First-principles data

[r2SCAN+rVV10] Ca2Ir2Ge (Immm): width of the spectral range with hyperbolic behavior = 0.00 eV, chroma = 7, L* = 72, a* value = 2, CIELAB yellow-blue coordinate b* = 6, lowest plasma energy Ep over electric-field directions = 2.64 eV
[r2SCAN] CaMgPd (Pnma, #62): width of the spectral range with hyperbolic behavior = 0.00 eV, chroma = 11, L* = 87, a* value = -1, CIELAB yellow-blue coordinate b* = 11, lowest plasma energy Ep over electric-field directions = 4.20 eV
[r2SCAN] Lu3B2N2 (R-3m, #166): width of the spectral range with hyperbolic behavior = 0.00 eV, chroma = 4, L* = 64, a* value = 0.00, CIELAB yellow-blue coordinate b* = -4, lowest plasma energy Ep over electric-field directions = 2.65 eV
[r2SCAN] Ta2WRu (Fm-3m, #225): width of the spectral range with hyperbolic behavior = 0.00 eV, chroma = 6, L* = 84, a* value = 0.00, CIELAB yellow-blue coordinate b* = 6, lowest plasma energy Ep over electric-field directions = 3.85 eV
[r2SCAN] Zr2In2Pb5C (P-3m1): width of the spectral range with hyperbolic behavior = 0.00 eV, chroma = 2, L* = 90, a* value = 0.00, CIELAB yellow-blue coordinate b* = 2, lowest plasma energy Ep over electric-field directions = 2.52 eV
[r2SCAN] NiB (Cmcm, #63): width of the spectral range with hyperbolic behavior = 0.00 eV, chroma = 2, L* = 77, a* value = -2, CIELAB yellow-blue coordinate b* = 1, lowest plasma energy Ep over electric-field directions = 4.35 eV
[r2SCAN] SrCaPd (Pnma, #62): width of the spectral range with hyperbolic behavior = 0.00 eV, chroma = 18, L* = 80, a* value = -1, CIELAB yellow-blue coordinate b* = 18, lowest plasma energy Ep over electric-field directions = 2.65 eV
[r2SCAN] Ti3Pt5 (Ibam): width of the spectral range with hyperbolic behavior = 0.00 eV, chroma = 2, L* = 78, a* value = 0.00, CIELAB yellow-blue coordinate b* = -2, lowest plasma energy Ep over electric-field directions = 2.28 eV
[r2SCAN+rVV10] Ba2Pt (R-3m): width of the spectral range with hyperbolic behavior = 0.00 eV, chroma = 25, L* = 68, a* value = -10, CIELAB yellow-blue coordinate b* = 23, lowest plasma energy Ep over electric-field directions = 2.59 eV
[r2SCAN] Y4C7 (P2_1/c, #14): width of the spectral range with hyperbolic behavior = 0.00 eV, chroma = 3, L* = 68, a* value = -1, CIELAB yellow-blue coordinate b* = 3, solar absorptance of a flat surface = 64 %
[r2SCAN] Sr2TlN (Cmcm, #63): width of the spectral range with hyperbolic behavior = 1.57 eV, chroma = 8, L* = 66, a* value = 7, CIELAB yellow-blue coordinate b* = -4, lowest plasma energy Ep over electric-field directions = 0.81 eV
[r2SCAN] Mg2Pt2Sn (P3m1, #156): width of the spectral range with hyperbolic behavior = 0.00 eV, chroma = 3, L* = 77, a* value = -2, CIELAB yellow-blue coordinate b* = -2, lowest plasma energy Ep over electric-field directions = 6.06 eV
[r2SCAN] SrCu2As2 (I4/mmm, #139): width of the spectral range with hyperbolic behavior = 0.47 eV, chroma = 8, L* = 74, a* value = -6, CIELAB yellow-blue coordinate b* = 6, lowest plasma energy Ep over electric-field directions = 3.36 eV
[r2SCAN+rVV10] NaTlBi2 (Fm-3m): width of the spectral range with hyperbolic behavior = 0.00 eV, chroma = 24, L* = 88, a* value = -5, CIELAB yellow-blue coordinate b* = 24, lowest plasma energy Ep over electric-field directions = 6.03 eV
[r2SCAN] MgHgCd (Pnma, #62): width of the spectral range with hyperbolic behavior = 0.00 eV, chroma = 0.00, L* = 93, a* value = 0.00, CIELAB yellow-blue coordinate b* = 0.00, lowest plasma energy Ep over electric-field directions = 7.21 eV
[r2SCAN+rVV10] InSnTe2 (R-3m, #166): width of the spectral range with hyperbolic behavior = 0.00 eV, chroma = 6, L* = 86, a* value = -4, CIELAB yellow-blue coordinate b* = 4, lowest plasma energy Ep over electric-field directions = 4.65 eV